DFT results

1. clean TiN(100), H2 adsorbed on a full inhibitor layer of iodoethane (bound by EtI → C2H5* + I*; 1.7 per nm²), supercell area of 1.78 nm²: r2SCAN+rVV10 d_min(H_molecule–Ti_surface) 2.16 Å, max. intramolecular H-H elongation (adsorbed vs. gas phase) 3 %, net charge of the adsorbed molecule by Bader charge analysis -0.01 e